First-principles data

Crystal	Case	Theory	Mean Bader charge of Sn [e]	Mean Bader charge of Zn [e]	Mean Bader charge of O [e]
zinc blende ZnO doped with Sn on 4.17% of cation sites, charge-compensated by cation vacancies on 4.17% of cation sites	stress-free, one quasi-random Zn44Sn2O48 cell	r²SCAN+rVV10	2.36	1.28	-1.27